LaZnPO (P4/nmm) was studied in HSE06@PBE, where its theoretical band gap equals 1.5 eV. Experimentally, it has a band gap of 1.5 eV (approximate).
KScF₄ (I4̄m2) was studied in PBEsol, where its theoretical band gap equals 6.0 eV.
Within HSE06@PBE, ordered In₀.₅Al₁.₅S₃ (Cm) is found to have a theoretical band gap of 2.4 eV.
Pt₃NiGeSi₃ (Pm) (under an applied pressure of 8 GPa) was studied in PBE, where its theoretical band gap equals 0.0 eV.